Simulation summary

compound & system & theory & remark & result \\
\hline
Ta at the coincidence interface of Mo(110) with Ta-terminated WC-type TaN(0001) & Γ = 1/1.05 atoms/nm², 15:14 interface supercell, twisted by 0.4°, TaN lattice strained 1.4% and -0.7% & DFT (r2SCAN) & this method missed its lab check; an idealized interface, with no sites tried inside the TaN; the host has moments that may be an artifact & solute-induced change in the work of separation per solute atom in the Rice-Wang model, solute on the Mo side after fracture (negative = embrittling) -0.05 eV; solute-induced change in work of separation, with the solute on the Mo side after fracture -0.01 J/m2 \\
Mn_Al at the Σ3 (112)[1$\bar{1}$0] STGB in CsCl-type RhAl & 0.87 nm² per solute atom & DFT (r2SCAN) & not checked against measurements & Rice-Wang ΔW$_{sep}$ per solute, most favorable free-surface site on either side of the fracture (< 0 embrittling) 0.14 eV; segregation-induced change in ideal work of fracture per unit area, solute at its most stable site on either fracture surface 0.03 J/m2; free surface segregation energy E$_{seg}$ (bulk RhAl substitutional reference, solute in its lowest-energy site on either fracture surface, exothermic negative) 0.10 eV \\
Ti at the coincidence heterointerface formed by Ta-terminated trigonal Ta$_{2}$N(0001) and Cu(111) & Γ = 1/0.72 atoms/nm², 13:9 interface supercell, twisted by 13.9°, Ta$_{2}$N lattice strained -1.2% and -1.2% & RPBE & the same calculation in r2SCAN missed its lab check; an idealized interface, with no sites tried inside the Ta2N; the conductor would break within itself first & solute-induced change in the work of separation per solute atom in the Rice-Wang model, solute on the Cu side after fracture (negative = embrittling) 0.26 eV \\
Sc solute at the (10$\bar{1}$2)[1$\bar{2}$10] symmetrical tilt grain boundary in hcp Ru & 0.69 nm² per solute atom & DFT (r2SCAN) & only its sign was checked against measurements & Rice-Wang ΔW$_{sep}$ per solute, most favorable free-surface site on either side of the fracture (< 0 embrittling) -1.17 eV; segregation-induced change in ideal work of fracture per unit area, solute at its most stable site on either fracture surface -0.27 J/m2 \\
Re impurity at the Σ9 (221)[1$\bar{1}$0] symmetric tilt grain boundary in body-centered cubic Mo & 0.89 nm² per solute atom & DFT (PBEsol) & only its sign in r2SCAN was checked against measurements & Rice-Wang ΔW$_{sep}$ per solute, most favorable free-surface site on either side of the fracture (< 0 embrittling) 0.31 eV \\
Sn at the Cu/α-Al$_{2}$O$_{3}$ coincidence phase boundary, (111) plane of Cu against the Al-terminated (0001) plane of α-Al$_{2}$O$_{3}$ & Γ = 1/0.72 atoms/nm², 13:4 interface supercell, twisted by 13.9°, Al$_{2}$O$_{3}$ lattice strained -4.2% and -4.2% & RPBE & the same calculation in r2SCAN missed its lab check; an idealized interface, with no sites tried inside the Al2O3; the cell's two interfaces act on each other across the thin layer; the fracture surfaces are metastable & solute-induced change in the work of separation per solute atom in the Rice-Wang model, solute on the Cu side after fracture (negative = embrittling) -0.78 eV \\
(113) twin boundary of C54 TiSi$_{2}$ with an interstitial N atom & 0.72 nm² of boundary area per solute atom, cell axes in order of increasing length a, b, c & DFT (PBEsol) & not checked against measurements; the fracture surfaces are metastable & Rice-Wang ΔW$_{sep}$ per solute, most favorable free-surface site on either side of the fracture (< 0 embrittling) -0.38 eV \\
W substituting for Ni at the (110) twin boundary in MnP-type NiSi & one solute atom per 0.68 nm² & RPBE & not checked against measurements; the fracture surfaces are metastable & Rice-Wang ΔW$_{sep}$ per solute, most favorable free-surface site on either side of the fracture (< 0 embrittling) 0.16 eV \\
Mn at the coincidence interface of Rh(111) with Si-terminated 3C-SiC(111) & one solute atom per 0.75 nm², matched at 4:3 surface cells, rotated by 30°, SiC strained by 0.7% and 0.7% & RPBE & the same calculation in r2SCAN missed its lab check; an idealized interface, with no sites tried inside the SiC; the conductor would break within itself first & solute-induced change in the work of separation per solute atom in the Rice-Wang model, solute on the Rh side after fracture (negative = embrittling) -0.02 eV \\
Cu at the coincidence interface of Ru(0001) with Si-terminated 3C-SiC(111) & one solute atom per 0.76 nm², matched at 4:3 surface cells, rotated by 30°, SiC strained by 1.4% and 1.4% & RPBE & the same calculation in r2SCAN missed its lab check; an idealized interface, with no sites tried inside the SiC & solute-induced change in the work of separation per solute atom in the Rice-Wang model, solute on the Ru side after fracture (negative = embrittling) -0.24 eV \\
Ru at the Cu(001)/TiN(001) coincidence interface & Γ = 1/0.83 atoms/nm², 13:9 interface supercell, twisted by 33.7°, TiN lattice strained 1.5% and 1.5% & DFT (PBEsol) & the same calculation in r2SCAN missed its lab check; an idealized interface, with no sites tried inside the TiN & free-surface minus interface segregation energy per solute atom (Rice-Wang, negative = embrittling), with the solute on the TiN fracture surface 3.12 eV \\
interfacial Co in the Ir(111)/Ti-TiN(111) coincidence interface (Ti-terminated TiN) & Γ = 1/1.02 atoms/nm², 16:13 interface supercell, twisted by 13.9°, TiN lattice strained 0.8% and 0.8% & DFT (r2SCAN) & this method missed its lab check; an idealized interface, with no sites tried inside the TiN; the conductor would break within itself first & free-surface minus interface segregation energy per solute atom (Rice-Wang, negative = embrittling), with the solute on the TiN fracture surface 0.73 eV; ΔW$_{sep}$ (solute on the TiN fracture surface) 0.11 J/m2 \\
zirconium at the Σ3 (111)[1$\bar{1}$0] symmetric tilt grain boundary in fcc copper & 0.66 nm² per solute atom & RPBE & only its sign in r2SCAN was checked against measurements & Rice-Wang ΔW$_{sep}$ per solute, most favorable free-surface site on either side of the fracture (< 0 embrittling) -0.04 eV \\
Al at the coincidence interface of Ru(0001) with β-Si$_{3}$N$_{4}$(0001) & Γ = 1/1.58 atoms/nm², 25:3 interface supercell, twisted by 30°, Si$_{3}$N$_{4}$ lattice strained 2.6% and 2.6% & RPBE & the same calculation in r2SCAN missed its lab check; an idealized interface, with no sites tried inside the Si3N4 & solute-induced change in the work of separation per solute atom in the Rice-Wang model, solute on the Ru side after fracture (negative = embrittling) -0.11 eV \\
interstitial B at the coincidence interface of C54 TiSi2(001) with Si-terminated 3C-SiC(111) & solute density one per 0.59 nm², 3:7 coincidence cell, 10.7° rotation, SiC strained by 1.6% and 1%, cell setting with a shortest and c longest & DFT (PBEsol) & the same calculation in r2SCAN missed its lab check; an idealized interface, with no sites tried inside the SiC; a lower, rearranged form isn't counted; includes a transfer of charge that parted faces wouldn't have & free-surface minus interface segregation energy per solute atom (Rice-Wang, negative = embrittling), with the solute on the SiC fracture surface -1.12 eV \\
S substituting for Al at the coincidence interface of Al-terminated θ-CuAl2(001) with two sheets of graphene & 1 solute per 1.08 nm², 3:20 surface-cell coincidence, twist 15°, graphene strain 3.5% and -0.4% & rev-vdW-DF2 & the same calculation in r2SCAN missed its lab check; an idealized interface, with no sites tried inside the graphene & change in ideal cleavage energy per impurity atom with the impurity staying on graphene (Rice–Wang, negative if weakening) 3.89 eV \\
B solute at the CSL-matched Ir(111)‖Ti(0001) interface & areal solute density 1/1.02 nm⁻², commensurate 16:13 surface cells, θ = 13.9°, ε(Ti) = 2.7%, 2.7% & RPBE & the same calculation in r2SCAN missed its lab check; an idealized interface, with no sites tried inside the Ti; the interface's composition is only metastable; the conductor would break within itself first & solute-induced change in the work of separation per solute atom in the Rice-Wang model, solute on the Ti side after fracture (negative = embrittling) 0.22 eV \\
N at the coincidence interface of Ir(111) with cubic (3C) SiC(111) terminated by Si & Γ = 1/0.77 atoms/nm², 4:3 interface supercell, twisted by 30°, SiC lattice strained 1.9% and 1.9% & DFT (PBEsol) & the same calculation in r2SCAN missed its lab check; an idealized interface, with no sites tried inside the SiC; the conductor would break within itself first; includes a transfer of charge that parted faces wouldn't have & free-surface minus interface segregation energy per solute atom (Rice-Wang, negative = embrittling), with the solute on the SiC fracture surface -2.57 eV \\
N at the coincidence interface of Cu(111) with two sheets of graphene & 1 solute per 0.66 nm², 12:13 surface-cell coincidence, twist 16.1°, graphene strain -1.5% and -1.5% & rev-vdW-DF2 & the same calculation in r2SCAN missed its lab check; an idealized interface, with no sites tried inside the graphene & change in ideal cleavage energy per impurity atom with the impurity staying on graphene (Rice–Wang, negative if weakening) 3.04 eV \\
interstitial B at the coincidence interface of tetragonal MoSi2(110) with β-Si3N4(0001) & Γ = 1/0.53 atoms/nm², 3:1 interface supercell, twisted by 29.9°, Si$_{3}$N$_{4}$ lattice strained 3.1% and 2.8% & RPBE & the same calculation in r2SCAN missed its lab check; an idealized interface, with no sites tried inside the Si3N4; the fracture surfaces are metastable & free-surface minus interface segregation energy per solute atom (Rice-Wang, negative = embrittling), with the solute on the MoSi$_{2}$ fracture surface 1.65 eV \\
Cl segregated to the coincidence interface between Cu(111) and Al-terminated wurtzite AlN(0001) & Γ = 1/0.72 atoms/nm², 13:9 interface supercell, twisted by 13.9°, AlN lattice strained -2.2% and -2.2% & DFT (r2SCAN) & this method missed its lab check; an idealized interface, with no sites tried inside the AlN; the conductor would break within itself first; includes a transfer of charge that parted faces wouldn't have & free-surface minus interface segregation energy per solute atom (Rice-Wang, negative = embrittling), with the solute on the AlN fracture surface -3.46 eV; ΔW$_{sep}$ (solute on the AlN fracture surface) -0.77 J/m2 \\
interstitial B at the (101)[010] symmetric tilt grain boundary in θ-CuAl2 & one solute atom per 0.92 nm² & RPBE & not checked against measurements; a lower structure of the clean boundary exists & Rice-Wang ΔW$_{sep}$ per solute, most favorable free-surface site on either side of the fracture (< 0 embrittling) 0.04 eV \\
Si at the Mo(110)/TiN(111) coincidence interface with N-terminated TiN & Γ = 1/0.98 atoms/nm², 14:13 interface supercell, twisted by 0.8°, TiN lattice strained 0.2% and -2.7% & RPBE & the same calculation in r2SCAN missed its lab check; an idealized interface, with no sites tried inside the TiN; the fracture surfaces are metastable & solute-induced change in the work of separation per solute atom in the Rice-Wang model, solute on the Mo side after fracture (negative = embrittling) -1.22 eV \\
S at the Rh(111)/TaN(0001) coincidence interface with N-terminated WC-type TaN & Γ = 1/1.00 atoms/nm², 16:13 interface supercell, twisted by 13.9°, TaN lattice strained 1.5% and 1.5% & RPBE & the same calculation in r2SCAN missed its lab check; an idealized interface, with no sites tried inside the TaN; the fracture surfaces are metastable & free-surface minus interface segregation energy per solute atom (Rice-Wang, negative = embrittling), with the solute on the TaN fracture surface -1.19 eV \\